DFT results

Crystal	Case	Method	Remark	Result
aqueous Si(OH)2F-H	before any attack on the bond shown by the dash	B3LYP-D4/C-PCM	-	Si-H distance (bond to the leaving group) 1.460 Å
gaseous SiH2(NCO)⁺	singlet, cation of: dihydrido(isocyanato)silicon	ωB97X-D3(BJ)	-	Si-H distance (center to ligand) 1.464 Å; Si-N distance 1.611 Å; H-Si-H angle 123 degrees; H-Si-N angle 119 degrees
gaseous SiH3(nPr)	name: propylsilane	ωB97X-D3(BJ)	-	Si-H distance (center to ligand) 1.489 Å; Si-C distance (center to ligand) 1.873 Å; smallest C-Si-H angle 110 degrees; largest C-Si-H angle 111 degrees; H-Si-H angle 108 degrees
oxidative addition Rh(acac)(cod)(g) + SiH<sub>4</sub>(g) → RhH(SiH<sub>3</sub>)(acac)(cod)(g)	acac: acetylacetonate, cod: 1,5-cyclooctadiene	ωB97X-D3(BJ)	a species has a lower, rearranged form	Si-H distance (broken bond, in the product) 2.54 Å; Si-H Mayer bond order (broken bond, in the product) 0.08; Rh-Si distance (new bond in the product) 2.28 Å; Rh-Si Mayer bond order (new bond in the product) 0.94; Rh-H distance (new bond in the product) 1.53 Å; Rh-H Mayer bond order (new bond in the product) 0.83
second transition state in the aqueous oxidation of the Si-H bond of Si(NH2)3-H (a cluster model of hydrogen-rich nitride or polysilazane) by peracetic acid	3 further explicit waters, etchant at 1 mol/L, multistep oxidation; at this point: H-O forms, Si-H breaks and O-O breaks	B3LYP-D4/C-PCM	-	Si-H distance (bond to the leaving group) 1.588 Å; magnitude of the imaginary frequency 619 cm-1
intermediate structure in the gas-phase conversion of Ni(CO)<sub>3</sub> and SiH<sub>4</sub> into NiH(SiH<sub>3</sub>)(CO)<sub>3</sub> by oxidative addition	spin singlet, original and newly formed bonds coexisting	ωB97X-D3(BJ)	-	Si-H distance (bond that the reaction breaks) 1.57 Å; Si-H Mayer bond order (bond that the reaction breaks) 0.66; Ni-Si distance (bond that the reaction forms) 2.52 Å; Ni-Si Mayer bond order (bond that the reaction forms) 0.39; Ni-H distance (bond that the reaction forms) 1.62 Å; Ni-H Mayer bond order (bond that the reaction forms) 0.31
third transition state in the aqueous cleavage of the Si-H bond of Si(OH)3-H by OH⁻	3 further explicit waters, etchant at 1 mol/L, associative path; at this point: H transfer	B3LYP-D4/C-PCM	-	Si-H distance (bond to the leaving group) 3.421 Å; magnitude of the imaginary frequency 1231 cm-1
second transition state in the aqueous oxidation of the Si-H bond of Si(GeH3)2(SiH3)-H (a cluster model of SiGe) by H2O2	3 further explicit waters, etchant at 1 mol/L, multistep oxidation; at this point: H-O forms, Si-H breaks and O-O breaks	B3LYP-D4/C-PCM	-	Si-H distance (bond to the leaving group) 1.546 Å; magnitude of the imaginary frequency 556 cm-1
gaseous SiH(NHMe)⁺	doublet, cation of: hydrido(methylamido)silicon	ωB97X-D3(BJ)	-	Si-H distance (center to ligand) 1.490 Å; Si-N distance 1.639 Å; H-Si-N angle 116 degrees
second transition state in the aqueous oxidation of the Si-H bond of SiH(SiH3)2-H (a cluster model of silicon) by HO2⁻	3 further explicit waters, etchant at 1 mol/L, multistep oxidation; at this point: H-O forms, Si-H breaks, O-O breaks and H transfer	B3LYP-D4/C-PCM	-	Si-H distance (bond to the leaving group) 1.627 Å; magnitude of the imaginary frequency 662 cm-1
gaseous SiH(vinyl)⁻	doublet, anion of: hydrido(vinyl)silicon	ωB97X-D3(BJ)	-	Si-H distance (center to ligand) 1.548 Å; Si-C distance (center to ligand) 1.886 Å; C-Si-H angle 95 degrees
intermediate in the aqueous oxidation of the Si-H bond of Si(OH)2F-H by peracetic acid	3 further explicit waters, etchant at 1 mol/L, multistep oxidation; at this point: adduct	B3LYP-D4/C-PCM	-	Si-H distance (bond to the leaving group) 1.477 Å
gaseous SiH3I	name: iodosilane	ωB97X-D3(BJ)	-	Si-H distance (center to ligand) 1.477 Å; Si-I distance 2.422 Å; H-Si-H angle 110 degrees; smallest H-Si-I angle 108 degrees; largest H-Si-I angle 109 degrees
first transition state in the aqueous cleavage of the Si-H bond of SiH(SiH3)2-H (a cluster model of silicon) by HF2⁻	6 further explicit waters, etchant at 1 mol/L, associative path; at this point: Si-F forms	B3LYP-D4/C-PCM	-	Si-H distance (bond to the leaving group) 1.486 Å; magnitude of the imaginary frequency 95 cm-1; Si-F distance (forming bond) 2.211 Å; angle between the forming bond and the bond to the leaving group 81 degrees
intermediate in the aqueous cleavage of the Si-H bond of SiH(SiH3)2-H (a cluster model of silicon) by HO2⁻ (keeping its O-O bond)	3 further explicit waters, etchant at 1 mol/L, associative path; at this point: adduct	B3LYP-D4/C-PCM	-	Si-H distance (bond to the leaving group) 1.499 Å; Si-O distance (new bond) 1.984 Å; angle between the new bond and the bond to the leaving group 86 degrees
gas-phase protonolysis TS for SiH<sub>2</sub>Cl<sub>2</sub> + N<sub>2</sub>H<sub>4</sub> → SiHCl<sub>2</sub>NHNH<sub>2</sub> + H<sub>2</sub>	singlet pathway	ωB97X-D3(BJ)	-	Si-H distance (breaking bond) 1.80 Å; Si-H Mayer bond order (breaking bond) 0.51; H-N distance (breaking bond) 1.25 Å; H-N Mayer bond order (breaking bond) 0.44; Si-N distance (forming bond) 1.84 Å; Si-N Mayer bond order (forming bond) 0.88
the transition state in the aqueous cleavage of the Si-H bond of Si(BH3⁻)(SiH3)(OH)-H (a cluster model of silicon with boron) by HF2⁻	3 further explicit waters, etchant at 1 mol/L, direct path with no adduct; at this point: Si-F forms, Si-H breaks and H transfer	B3LYP-D4/C-PCM	continuum solvation is poor at so high a charge	Si-H distance (bond to the leaving group) 1.881 Å; magnitude of the imaginary frequency 373 cm-1; Si-F distance (forming bond) 1.821 Å; angle between the forming bond and the bond to the leaving group 166 degrees
the second transition state in the aqueous oxidation of the Si-H bond of Si(OSiH3)(SiH3)(OH)-H (a cluster model of silicon with oxygen) by HO2⁻	3 further explicit waters, etchant at 1 mol/L, multistep oxidation; at this point: H-O forms, Si-H breaks and O-O breaks	B3LYP-D4/C-PCM	-	Si-H distance (bond to the leaving group) 1.615 Å; magnitude of the imaginary frequency 657 cm-1
Si(GeH<sub>3</sub>)(SiH<sub>3</sub>)<sub>2</sub>-H dissolved in H2O	reactant, before attack at the bond written as a dash	B3LYP-D4/C-PCM	-	Si-H distance (bond to the leaving group) 1.491 Å
second transition state in the aqueous oxidation of the Si-H bond of Si(BH3⁻)(SiH3)(OH)-H (a cluster model of silicon with boron) by HO2⁻	3 further explicit waters, etchant at 1 mol/L, multistep oxidation; at this point: H-O forms, Si-H breaks, O-O breaks and H transfer	B3LYP-D4/C-PCM	continuum solvation is poor at so high a charge	Si-H distance (bond to the leaving group) 1.627 Å; magnitude of the imaginary frequency 572 cm-1
intermediate in the aqueous cleavage of the Si-H bond of SiH(SiH3)2-H (a cluster model of silicon) by NH3	3 further explicit waters, etchant at 1 mol/L, direct path with no adduct; at this point: with the bond broken and a new group on the center	B3LYP-D4/C-PCM	-	Si-H distance (bond to the leaving group) 3.570 Å; Si-N distance (new bond) 1.828 Å; angle between the new bond and the bond to the leaving group 40 degrees
activated complex of the bimolecular gas-phase abstraction in which SiHCl<sub>3</sub> and NH<sub>2</sub> react to form SiCl<sub>3</sub> and NH<sub>3</sub>	reaction path with 2S+1 = 2	ωB97X-D3(BJ)	-	Si-H distance (breaking bond) 1.58 Å; Si-H Mayer bond order (breaking bond) 0.74; N-H distance (forming bond) 1.47 Å; N-H Mayer bond order (forming bond) 0.29
gaseous SiHEt⁻	doublet, anion of: ethylhydridosilicon	ωB97X-D3(BJ)	-	Si-H distance (center to ligand) 1.552 Å; Si-C distance (center to ligand) 1.964 Å; C-Si-H angle 94 degrees
SiH<sub>2</sub>Cl<sub>2</sub> + H → SiHCl<sub>2</sub> + H<sub>2</sub> abstraction transition state in the gas phase	reaction path with 2S+1 = 2	ωB97X-D3(BJ)	-	Si-H distance (breaking bond) 1.57 Å; Si-H Mayer bond order (breaking bond) 0.74; H-H distance (forming bond) 1.19 Å; H-H Mayer bond order (forming bond) 0.19
intermediate in the aqueous cleavage of the Si-H bond of Si(SiH3)3-H (a cluster model of silicon) by water	3 further explicit waters, in pure water, associative path; at this point: adduct	B3LYP-D4/C-PCM	-	Si-H distance (bond to the leaving group) 1.602 Å; Si-O distance (new bond) 1.939 Å; angle between the new bond and the bond to the leaving group 178 degrees
gaseous [SiH2]2	-	PBE0-D3(BJ)	-	Si-H distance (centre to ligand) 1.480 Å; intrinsic atomic orbital charge on the central Si 0.14 e; distance between the two central atoms 2.145 Å
transition state in the aqueous cleavage of the Si-H bond of Si(GeH3)(SiH3)2-H (a cluster model of SiGe) by HF2⁻	3 further explicit waters, etchant at 1 mol/L, direct path with no adduct; at this point: Si-F forms, Si-H breaks and H transfer	B3LYP-D4/C-PCM	-	Si-H distance (bond to the leaving group) 2.399 Å; magnitude of the imaginary frequency 937 cm-1; Si-F distance (forming bond) 1.700 Å; angle between the forming bond and the bond to the leaving group 173 degrees
gaseous SiHMe	name: hydrido(methyl)silicon	ωB97X-D3(BJ)	-	Si-H distance (center to ligand) 1.525 Å; Si-C distance 1.893 Å; C-Si-H angle 95 degrees
gaseous SiH4	-	PBE0-D3(BJ)	-	Si-H distance 1.48 Å
second intermediate in the aqueous cleavage of the Si-H bond of Si(OSiH3)3-H (a cluster model of silicon's native oxide) by NH2O⁻	3 further explicit waters, etchant at 1 mol/L, associative path; at this point: adduct	B3LYP-D4/C-PCM	-	Si-H distance (bond to the leaving group) 1.543 Å
intermediate in the aqueous cleavage of the Si-H bond of Si(OH)F2-H by F⁻	3 further explicit waters, etchant at 1 mol/L, associative path; at this point: adduct	B3LYP-D4/C-PCM	-	Si-H distance (bond to the leaving group) 1.478 Å
reactant adduct in the vapor-phase protolysis step SiH<sub>3</sub>N(CH<sub>3</sub>)<sub>2</sub> + HCl → SiH<sub>2</sub>ClN(CH<sub>3</sub>)<sub>2</sub> + H<sub>2</sub>	spin singlet	ωB97X-D3(BJ)	-	Si-H distance (bond that the reaction breaks) 1.48 Å; Si-H Mayer bond order (bond that the reaction breaks) 0.96; H-Cl distance (bond that the reaction breaks) 1.35 Å; H-Cl Mayer bond order (bond that the reaction breaks) 0.85; Si-Cl distance (bond that the reaction forms) 3.90 Å; Si-Cl Mayer bond order (bond that the reaction forms) 0.02